We ran r2SCAN+rVV10 on the reaction S-S + H2O → S-OH + H-S of one molecule with one S-S bond in amorphous-phase GeS2 (at one 2.05 Å bond picked for a low product, with the attacked S bonded to 2 S, and the leaving S to 1 S and 1 Ge at an angle of 98° to the bond, with the molecule beside it, before it reacts) (remark: a learned potential made the glass) and found that its S(attacked)–S(leaving) distance is 2.05 Å, its separation between the S under attack and the incoming molecule's O is 6.97 Å, its O–H distance (O from the molecule, H the transferred atom) is 0.97 Å and its distance between the leaving-group sulfur and the transferring hydrogen is 9.26 Å.